First-principles data

RuIr3Zn12 in No. 187, (0001)-oriented surface | the study of adsorption in HSE06+D4 (starting from r2SCAN's structures) (remark: on one of two sides that nearly tie) | CH3 adsorption energy (HSE06+D4): 0.61 eV | E_ads(C) − E_ads(CH3) (HSE06+D4): 3.04 eV